First-principles data

r²SCAN predicts that the vanadium niobium carbide VNb2C2 (Immm, No. 71) has a cell volume per atom of 12.1 Å^3/atom.

r²SCAN gives the sodium titanium fluoride Na3TiF7 (R3m, No. 160) a static ε_r of 9.3.

PET-OMat-S+D3(BJ) (machine-learned potential) gives K2ThIBr5 (Cm) a formation enthalpy of -1.96 eV per atom.

HSE gives MgGaTlSe2Te2 (C2, No. 5) (sheared by +1.5% between the [001] and [010] axes) a calculated minimum direct energy gap of 1.298 eV, an E_strained − E_unstrained of 0.414 meV per atom and a σ_shear of 0.286 GPa.

N12 predicts that RhPtAl2 intermetallic (Cmmm, No. 65) (remark: without LO-TO splitting) has a highest Γ-point phonon frequency of 324 1/cm.

EAM (force field) gives Ta5Fe intermetallic (P4/mmm, No. 123) ((100) biaxial strain, ε = -2.4%) an E_strained − E_unstrained of 10.11 meV per atom and a half-trace of the in-plane stress tensor (compression negative) of -3.994 GPa.

GGA-PBEsol gives rutile tin dioxide (P42/mnm, No. 136) a calculated electronic band gap of 0.92 eV. When it is measured, the band gap is 3.7 eV (rutile, 0 K).

r²SCAN gives the lithium gold chloride LiAuCl2 (I-42d, No. 122) (remark: without LO-TO splitting) a highest Γ-point phonon frequency of 355 1/cm.

r²SCAN gives indium phosphate (InPO4) (Cmmm, No. 65) an electron effective mass m* of 0.27 m₀.

r²SCAN predicts that Mg6AlGa intermetallic (P4/mmm, No. 123) has an average DOS within approximately ±0.2 eV of the Fermi level of 0.394 states/eV per atom.

GGA-PBEsol gives Cd4Zn2STe5 (P3m1, No. 156) a Voigt–Reuss–Hill shear modulus of 14.34 GPa, a polycrystalline Young's modulus (Hill) of 38.86 GPa, a stiffness matrix element C11 of 62.81 GPa, a stiffness matrix element C12 of 35.74 GPa and a stiffness matrix element C13 of 31.07 GPa.

GAM gives Co6In2CN (Fm-3m, No. 225) an average DOS within approximately ±0.4 eV of the Fermi level of 0.924 states/eV per atom, a spin polarization near the Fermi level of -56.42 %, a Voigt–Reuss–Hill shear modulus of 106.2 GPa, a polycrystalline Young's modulus (Hill) of 260.8 GPa, a maximum phonon frequency at Γ (simulation cell) of 582.4 1/cm and a largest atomic spin magnetic moment of 1.117 μ_B.

r²SCAN predicts that HgZn3Te4 (Pmm2) has a calculated electronic band gap of 1.03 eV.

optB88-vdW predicts that the yttrium hafnium nitride YHf2N3 (I4/mmm, No. 139) has an average DOS within approximately ±0.2 eV of the Fermi level of 0.238 states/eV per atom.

rVV10 gives VMoSSe3 (P3m1, No. 156) a magnetic moment of 0.16 μ_B/atom.

r²SCAN predicts that Ti4C3 (I4/mmm) has a cell volume per atom of 11.5 Å^3/atom.